## Sn2CuAu2Pd3 [Pmm2]
DFT-r2SCAN results
density of electronic states g(E) within roughly 0.2 eV on either side of the Fermi level: 0.349 states/eV per atom

## ZrHfAs3Se [P4mm]
DFT-PBE results
density of electronic states g(E) within roughly 0.2 eV on either side of the Fermi level: 0.191 states/eV per atom

## PtCo2Fe3 [P-3m1]
DFT-PBEsol results
density of electronic states g(E) within roughly 0.2 eV on either side of the Fermi level: 1.054 states/eV per atom
spin polarization around the Fermi energy: -73.27 %
highest spin magnetic moment among all atomic sites: 2.742 Bohr magnetons

## ZnCd2Pt [P4/mmm], uniaxial [001] strain of +2%
DFT-PBEsol results
density of electronic states g(E) within roughly 0.2 eV on either side of the Fermi level: 0.345 states/eV per atom
mean Fermi speed: 9.662 10⁵ m/s